DFT results

extra La atom in amorphous fluorosilicate glass (SiOF) with 7% F, charge state +1, averaged over the lowest-energy site in each cell / r2SCAN (remark: this method missed its lab check; the glass is a bond-switching model) / d_min(La–X), X = any neighbouring atom 2.06 Å
extra La atom in amorphous hydrogenated SiC (SiC:H) containing 42% H, charge state +1, averaged over the lowest-energy site in each cell / r2SCAN (remark: this method missed its lab check; the glass is a bond-switching model) / d_min(La–X), X = any neighbouring atom 2.17 Å